Computed values

compound; functional; γ_int [J m⁻²]
Mg/AlGaN₂(101̄0) Schottky junction; r2SCAN meta-GGA; 0.09
NiSi₂/Si(100) Schottky junction, with Sb segregation; r2SCAN meta-GGA; 0.77
ZrIr₃/SiGe(100) Schottky junction; r2SCAN meta-GGA; 0.25
MgIr₂/α-Ga₂O₃(0001) Schottky junction; r2SCAN meta-GGA; -0.07
Pd2Si on Cd2SeTe(001); r2SCAN meta-GGA; 1.03
Be/β-Ga₂O₃(001) Schottky junction; r2SCAN meta-GGA; -2.95
Cr₃Si/Si(111) Schottky junction, with Pd segregation; r2SCAN meta-GGA; 1.15
Pd₅B₂/AlN(0001) Schottky junction; r2SCAN meta-GGA; 1.81
Mg2Cu on GaN(000-1); r2SCAN meta-GGA; 1.10
VGe₂/InAlAs₂(001) Schottky junction; r2SCAN meta-GGA; 1.23
ErSi/Si(100) Schottky junction, with Mg segregation; r2SCAN meta-GGA; 0.92
ZrRuSi/BAs(001) Schottky junction; r2SCAN meta-GGA; 0.83